orthorhombic BeCdSeS (space group Pmm2), neutral Cu in an interstitial position, 32-atom supercell, referenced to the pure elements by SevenNet-l3i5 (machine-learned potential) -> defect formation enthalpy ΔHf 0.9 eV
tetragonal Ir-Pd compound Ir2Pd (space group I4/mmm), neutral Ir-on-Pd antisite, supercell size: 27 atoms, chemical potential limit: Pd-rich by SevenNet-0 (machine-learned potential) -> defect formation enthalpy ΔHf 0.2 eV